Sc2Rh (Fd-3m) was studied in r2SCAN, where its unscreened free-carrier plasma energy ħω_p equals 1.49 eV, its lowest plasmon energy ħω_pl equals 10.45 eV, its solar absorptance αs (opaque) equals 43 %, its daylight transmittance of a 10 nm film equals 18 % and its absorptive part ε2 of the interband dielectric function averaged from 800 to 2500 nm equals 43.
D019 Mg0.75Cd0.25 was studied in r2SCAN, where its unscreened free-carrier plasma energy ħω_p equals 6.10 eV, its minimum unscreened plasma energy over polarizations equals 5.90 eV, its lowest plasmon energy ħω_pl equals 10.42 eV, its plasmonic figure of merit −ε′/ε″ at 633 nm equals 1.6, its solar absorptance αs (opaque) equals 15 % and its daylight transmittance of a 10 nm film equals 17 %.